Calculated properties

Calculations on an O vacancy near the interface of amorphous La2O3 on amorphous SiO2 (2.4 Å into the amorphous La2O3 from interface 1, at a site bonded to 3 La) with HSE06 (remark: one site in one model; the glass itself may hold the carrier; this method missed its lab check; includes rebonding) yield an unrelaxed trap level (0 → -1, initial-state geometry) above the valence band top of amorphous La2O3 of 4.91 eV, a reorganisation energy released in charge state -1 after vertical charge transition from 0 of 0.59 eV, an unrelaxed trap level (-1 → 0, initial-state geometry) above the valence band top of amorphous La2O3 of 3.62 eV, a reorganisation energy released in charge state 0 after vertical charge transition from -1 of 0.70 eV and a configuration-coordinate difference ΔQ between the 0 and -1 charge states of 6.0 amu^½ Å. With HSE06, we obtain for O vacancy near the amorphous La2O3/amorphous HfO2 interface (2.3 Å from interface 1 in a-La2O3, coordinated by 4 La) (remark: one site in one model; a metastable level; the glass itself may hold the carrier; includes a wider rearrangement of the stack; a lower structure may be missing; this method missed its lab check; includes rebonding) an unrelaxed trap level (+2 → +1, initial-state geometry) above the valence band top of amorphous La2O3 of 4.76 eV, a reorganisation energy released in charge state +1 after vertical charge transition from +2 of 0.92 eV, an unrelaxed trap level (+1 → +2, initial-state geometry) above the valence band top of amorphous La2O3 of 2.66 eV, a reorganisation energy released in charge state +2 after vertical charge transition from +1 of 1.18 eV and a configuration-coordinate difference ΔQ between the +2 and +1 charge states of 8.6 amu^½ Å.